r2SCAN+rVV10//rev-vdW-DF2 predicts that surface-bound NH2 on the (100) facet of iridium (1.19 nm² cell) has a mean formation energy per adsorbate (0.8 per nm², against NH3(g) and H2(g)) of -1.22 eV, a mean formation energy per adsorbate (3.4 per nm², against NH3(g) and H2(g)) of -1.19 eV, a mean formation energy per adsorbate (5.0 per nm², against NH3(g) and H2(g)) of -1.10 eV, a mean formation energy per adsorbate (6.7 per nm², against NH3(g) and H2(g)) of -1.03 eV, a mean formation energy per adsorbate (7.6 per nm², against NH3(g) and H2(g)) of -0.89 eV and a mean formation energy per adsorbate (8.4 per nm², against NH3(g) and H2(g)) of -0.76 eV.
r2SCAN+rVV10//rev-vdW-DF2 gives the reaction SiHF* → SiH* + F* on Si-terminated ZrSi2(021) (axes c < a < b) (remark: the same calculation in rev-vdW-DF2 missed its lab check; the barrier may be too low, as DFT didn't follow the whole path) an activation barrier from the adsorbed reactant of 0.66 eV.